At the DFT-r2SCAN level, an N dangling bond (backed by three Ga) with added H near the interface of Al2O3 on Al0.25Ga0.75N(0001) (1.2 Å into the Al0.25Ga0.75N from its (000-1) nitrogen-face interface with Al2O3 (interface 2)) (remark: one site in one model; a lower structure may be missing; not checked against measurements) shows a binding energy (positive if bound) relative to interstitial H 5.0 Å into the Al0.25Ga0.75N (Fermi level at the VBM of Al0.25Ga0.75N) of 2.25 eV, a binding energy (positive if bound) relative to interstitial H 5.0 Å into the Al0.25Ga0.75N (Fermi level at mid-gap of Al0.25Ga0.75N) of 3.24 eV and a binding energy (positive if bound) relative to interstitial H 5.0 Å into the Al0.25Ga0.75N (Fermi level at the CBM of Al0.25Ga0.75N) of 2.05 eV.